Calculated properties

When [Mn(CH2N5)(OH)(H2O)4] in water (distorted octahedral, sextet, ligand bound by 1 ring N; ligand, in any protonation state: 5-aminotetrazolate) is calculated with ωB97M-V/SMD//B3LYP-D4 with no outer waters, the intrinsic atomic orbital charge on Mn is 1.42 e, the intrinsic atomic orbital charge on the 5-aminotetrazolate ligand is -0.81 e, the mean intrinsic atomic orbital charge per water ligand is 0.04 e, the intrinsic atomic orbital charge on the hydroxide ligand is -0.76 e, the intrinsic atomic orbital charge on the most positive H is 0.428 e and the spin population on Mn is 4.79.
We ran DFT-HSE06 on Mn on Ga's site next to O on N's site in wurtzite GaN (space group P63mc) (charge 0, spin 5/2, about Cs symmetry, nucleus: N with 3 Ga at 1.90 to 1.92 Å and 1 Mn at 2.05 Å, 2.05 Å from the atom with the most spin, mean of 3 alike) and found that its principal ¹⁴N hyperfine value (smallest in size) is 0.50 MHz, its principal ¹⁴N hyperfine value (middle in size) is 0.58 MHz, its principal ¹⁴N hyperfine value (largest in size) is 1.49 MHz and its core-polarization part of the isotropic ¹⁴N hyperfine coupling is -0.28 MHz.
We ran LDA on r2SCAN+rVV10 geometries on wurtzite AlN with Si on an Al site and C on an N site, paired, at the 180° domain wall on (11-20) (armchair inversion DW, two-site defect carrying charge 0 at (0.333, 0.667, 0) and (0.333, 0.667, -0.5) in the high-symmetry nonpolar cell, 1 per 107 Å² of DW) (remark: not checked against measurements) and found that its binding energy to the wall (positive if they attract) is 0.041 eV and its size of its energy difference between the two domains is 0.715 eV.
When Zn2SnO4 (P4122):Hf_Sn 12.5%, 1.5×10²¹ cm⁻³ (neutral dopants in a periodic supercell, undoped r2SCAN lattice parameters, without SOC) is calculated with TASK on r2SCAN geometries (remark: not checked against measurements), the band velocity relative to the undoped band's (corrected for the array's band folding, conduction band, at the level that one electron per dopant would reach) is 1, the spectral weight kept by the unfolded band (conduction band, at the level that one electron per dopant would reach) is 95 %, the share of the band on Hf (conduction band, at the level that one electron per dopant would reach) is 0.7 % and the share of the band on the replaced atom before doping (conduction band, at the level that one electron per dopant would reach) is 3.1 %.
When a 6-atom Fe cluster on β-Si3N4(10-10) with 4.5 NH2 and 4.5 NH per nm² (lowest form found, unreacted with the surface) is calculated with r2SCAN+rVV10 (remark: this method missed its lab check; may include a change of the surface itself; rests on an intact structure that is metastable against reacting with the surface), the binding energy per atom against isolated adatoms (positive if bound) is 1.65 eV and the energy to detach one atom as an isolated adatom is 2.31 eV.
We ran PBEsol on r2SCAN+rVV10 geometries on an unsupported (001) nanosheet comprising 8 cationic layers of orthorhombic Pca21-ZrO2 (spontaneous polarization along c, positive termination takes up 1 OH⁻ and negative termination 1 H⁺, both per 27 Å²) (remark: not checked against measurements; rough, as the bare film leaves this phase) and found that its energy change from the bare film (per pair of charges put on the faces, taking up H2O, negative if favorable) is -0.546 eV.
When the V_Au–B complex in Al2Au (space group Fm-3m, no. 225) is calculated with r2SCAN+rVV10 on rescaled r2SCAN geometries (remark: not checked against measurements; the lowest interstitial has a host atom off its site, which may take a high barrier to reach), the log10 of the vacancies per host atom needed to trap half of the B (100 °C) is -51.2, the log10 of the vacancies per host atom needed to trap half of the B (400 °C) is -28.3 and the log10 of the vacancies per host atom needed to trap half of the B (800 °C) is -17.6.
When a single Mg adatom on Ru(0001), with a quarter layer of O in hcp hollows (2×2) (unreacted with the surface) is calculated with RPBE (remark: the same calculation in r2SCAN+rVV10 missed its lab check), the binding energy against the free atom (positive if bound) is 1.73 eV.
When the band of the Ge-Si stretch of SiH2 bonded to Cl and Ge (one mode per cell) at the reacting site before the step SiH2Cl* → SiH* + HCl(g) (at two bonded surface atoms (Ge-SiH2Cl and Ge-H)) on otherwise H-terminated Si(110) (A_cell = 1.3 nm²) is calculated with rev-vdW-DF2, the mean length of the stretching bonds is 2.405 Å.
When the band of the bend of OH bonded to Hf (mixed with the torsion of OH bonded to Si; one mode per cell) at the reacting site after the step O-HfCl3* + H2O → O-HfCl2(OH)* + HCl (earlier: HfCl4 binds at O-H and loses Cl as HCl) on hydroxylated α-cristobalite SiO2(101) (single silanols, 4.9 OH/nm²) (A_cell = 1.6 nm²) is calculated with DFT-PBEsol (remark: not checked against measurements; the product may have lower forms; less sure, as it couples to atoms that were held; rough, from few k-points), the infrared intensity (per cell, summed over both in-plane directions) is 450 km/mol.
When a Nb(Al) center in zinc-blende AlP is calculated with DD-RSH-CAM, the emission width at 300 K (electron capture at charge +1) is 0.26 eV.
When the reaction Hf(NH2)* + 3 Cl* → Hf vacancy + HfCl3(NH2)(g) at a top Hf atom (originally bonded to 4 O and 3 Cl) on chlorinated (-111) facet of m-HfO2 carrying 9.2 Cl per square nanometre (A = 1.31 nm² per surface cell) is calculated with rev-vdW-DF2//r2SCAN+rVV10 (remark: not checked against measurements; a state may be metastable; includes the strain of a crowded layer; may include a rearrangement of the surface), the desorption energy of the etch product is 1.90 eV.
When a freestanding [110]-oriented nanowire, 0.78 nm in diameter, of TaN (space group Fm-3m, no. 225) (Ta7N7 per period, 14 atoms in total) is calculated with PBEsol on rescaled r2SCAN geometries, the largest atomic magnetic moment is 0.34 μB, the lowest atomic magnetic moment (negative if opposed to the largest) is -0.01 μB and the net sum of the atomic magnetic moments (per 14-atom cell) is 0.53 μB.
We ran DFT-r2SCAN on an O atom (bonded to 1 In, 1 Ga and 1 Zn; 3.90 Å from the defect) at interstitial H (charge -1; as a hydroxyl; nearest metals Zn at 2.5 Å, Ga at 2.7 Å, In at 2.7 Å, Zn at 2.7 Å and In at 2.9 Å) in amorphous 3:1:1 indium-gallium-zinc oxide (remark: such values missed their lab check; a learned potential made the glass; it may ionize in a larger cell; metals trap two of the electrons, and in HSE06 such forms are almost never as stable as charge +1) and found that its quadrupole coupling C_Q of ¹⁷O is 4.61 MHz and its field-gradient asymmetry η is 0.82.
When the Si(NH2)3-NH2 + HF reaction in water (Si–N bond breaking, silicon nitride cluster model) (microsolvated with 1 extra H2O, 1 mol·L⁻¹ etchant, associative (via adduct)) is calculated with B3LYP-D4/C-PCM (remark: this method missed its lab check; ωB97M-V's Si-N barriers are far below those from measured etch rates), the Gibbs energy rise at 25 °C (between the two points that set ωB97M-V's barrier) is 10.7 kJ/mol.
When Hf0.25Zr0.75O2:Ga (Pca2₁, 6.25% cation-site substitution, 1.56% of O sites vacant for charge balance) (no applied stress, random alloy modelled by one Zr23Hf7Ga2O63 SQS, single-domain, axis convention: 1 the longest axis, 3 parallel to P on the fluorite-referenced branch) is calculated with DFT (LDA) (remark: not checked against measurements), the piezoelectric constant e33 is -1.28 C/m², the piezoelectric constant e31 is -0.53 C/m², the piezoelectric constant e32 is -1.53 C/m², the piezoelectric constant e15 is -0.10 C/m² and the piezoelectric constant e24 is 1.06 C/m².
When the reaction Al(N(CH3)2)(acac)* → Al(acac)* + N(CH3)2* on Al/Cu-terminated θ-CuAl2(101) (acac: acetylacetonate) is calculated with rev-vdW-DF2 (remark: this method puts whole depositions too far uphill), the reaction energy (each species adsorbed separately) is 0.56 eV.
We ran r2SCAN ΔSCF on the Si(Ge)–Si(Ge) center in tetragonal GeO2 (charge 0, atom: O with 2 Si at 1.81 to 1.88 Å and 1 Ge at 1.90 Å, 1.8 Å from the defect) (remark: such values missed their lab check) and found that its core-level O 1s binding-energy shift (relative to the perfect crystal) is 0.04 eV, its initial-state part of the O 1s shift (relative to the perfect crystal) is -0.18 eV and its final-state (screening) part of the O 1s shift (relative to the perfect crystal) is 0.22 eV.
We ran r2SCAN ΔSCF on r2SCAN+rVV10 geometries on an N atom (in C2CoNO3; bonded to O and Co, and to Ir of the surface) of reacted Co(CO)3(NO) (split into C2CoNO3 (on Ir) and CO (on Ir)) on Ir(111) (clean surface) (coverage 0.98 × 10¹⁴ cm⁻²) (remark: its lab check passed, but had no case like this; other products may be lower) and found that its core-level N 1s binding energy (from the Fermi level, calibrated to one measured line) is 400.24 eV.
When the As(Ga)–C(As) center in zinc-blende GaAs (charge +1, atom: As with 1 C at 2.01 Å and 3 As at 2.53 Å, part of the defect) is calculated with HSE06 ΔSCF on r2SCAN geometries (remark: such values missed their lab check; one k-point can split like atoms by about 0.3 eV), the core-level As 3d binding-energy shift (relative to the perfect crystal) is 2.31 eV.
When Si–Si bond oxidation in SiH2(SiH3)-SiH3 (Si cluster model) by aqueous HO2⁻ (microsolvated by 6 additional H2O, c(etchant) = 1 mol/L, oxidation in multiple steps) is calculated with r2SCAN-D4/SMD//B3LYP-D4 (remark: this method missed its lab check; the change with temperature is unreliable), the log10 of the Eyring rate per bond in s⁻¹ (80 °C, 1 mol/L of etchant) is 6.3.
When the reactant complex of the gas-phase ligand exchange Al(CH3CH(CH3)O)(CH3)2 + In(CH3)3 → Al(CH3)3 + In(CH3CH(CH3)O)(CH3)2 (singlet) is calculated with ωB97M-V//ωB97X-D3(BJ) (remark: not checked against measurements), the enthalpy at 298 K relative to the separated reactants is -50.8 kJ/mol.
We ran LDA on PBEsol geometries on Nb3Al (amorphous) (formed by rapid cooling of the melt) (remark: not fully relaxed; a learned potential made the glass) and found that its density of states at the Fermi level is 0.87 states/(eV atom) and its energy above the Pm-3n crystal is 0.203 eV/atom.
We ran PW6B95-D3(BJ)//ωB97X-D3(BJ) on the gas-phase pre-insertion complex of RuF5 and SiF2 leading to Ru(SiF3)F4 (spin quartet) (remark: not checked against measurements) and found that its enthalpy at 298 K relative to the separated reactants is -180.2 kJ/mol.
We ran DFT-r2SCAN on Ca interstitial migration in cubic Y2O3 (path: the lowest for long-range travel, charge +2) (remark: a rival form or path lies close; not checked against measurements) and found that its migration barrier at a hydrostatic volume change of -1.5% is 1.728 eV, its migration barrier at a hydrostatic volume change of +1.5% is 1.572 eV, its migration barrier at -2% biaxial strain in the (001) plane in the most favourable orientation is 1.542 eV, its migration barrier at -1% strain under uniaxial stress along [110] in the most favourable orientation is 1.593 eV and its migration barrier at +1% strain under uniaxial stress along [110] in the most favourable orientation is 1.495 eV.
We ran HSE06 (relaxed in HSE06) on oxygen interstitial (O_i) in amorphous In2O3 (site hosting a peroxo group at defect charge 0, one O bound to two In (2.21, 2.42 Å) and the other to three In (2.25, 2.32, 2.56 Å)) (remark: a learned potential made the glass; not checked against measurements, and a related check on crystals missed; one site in one model) and found that its transition level below conduction band (0/-1) is 0.70 eV, its transition level below conduction band (-1/-2) is 1.03 eV, its transition level above valence band (0/-2) is 1.09 eV, its transition level above valence band (0/-1) is 1.25 eV and its transition level above valence band (-1/-2) is 0.92 eV.
When antipolar orthorhombic (Pbca) ZrO2 doped with 6.25 cat.% Sr, charge-compensated by oxygen vacancies on 3.12% of the O sites (lattice-matched to the polar phase's (111) plane under 0% biaxial strain, own minimum-energy orientation, cation disorder from a single Zr30Sr2O62 SQS) is calculated with HSE06 on r2SCAN+rVV10 geometries (remark: not checked against measurements), the energy relative to the polar Pca21 film is -17.5 meV per formula unit.
We ran B3LYP-D4/C-PCM on SiF3-OHf(OH)3 in an aqueous medium (prior to attack on the bond marked by the dash) and found that its Si-O distance (bond to the leaving group) is 1.564 Å.
We ran RPBE on r2SCAN geometries on a Ta(i) center in MoC (space group P-6m2, no. 187) (remark: not checked against measurements; it pushes an atom of Mo off its site) and found that its solution energy (against bulk Ta) is 8.13 eV.
When a surface Rh atom (bonded to H and 9 Rh; level with the adsorbate-free surface's top heavy atom; one of 2 alike) beside the adsorbed product of the step NH3 → NH2* + H* (NH3 dissociates at a bond to H) on Rh(111) (clean surface) (coverage 1.01 × 10¹⁴ cm⁻²) is calculated with RPBE ΔSCF on r2SCAN+rVV10 geometries (remark: the product may have lower forms), the core-level Rh 3d5/2 binding energy (from the Fermi level, calibrated to one measured line) is 306.77 eV and the core-level Rh 3d5/2 binding-energy shift (relative to the substrate's own line) is -0.45 eV.
When the O(N)–V(B) center in h-BN (at the measured lattice, charge 0, spin 1, about C2v symmetry, nucleus: O with 2 B at 1.38 Å, part of the defect, 2.76 Å from the atom with the most spin) is calculated with DD-PBE0 on HSE06 geometries, the isotropic ¹⁷O hyperfine coupling a is -18.4 MHz, the axial ¹⁷O hyperfine coupling b (A∥ = a + 2b) is -3.28 MHz, the quadrupole coupling eQVzz/h of ¹⁷O is -5.20 MHz and the net spin on the atom (in its Voronoi cell) is 0.041 electrons.
We ran DFT-PBEsol on HfO2 in its antipolar Pbca polymorph with 6.25% of the cation sites occupied by Y, 1.56% O vacancies for compensation and a layered dopant arrangement filling adjacent cation planes in turn normal to the polar phase's c direction (Hf30Y2O63 supercell, zero stress) and found that its shortest edge of the pseudocubic cell is 5.009 Å, its middle edge of the pseudocubic cell is 5.073 Å and its longest edge of the pseudocubic cell is 5.227 Å.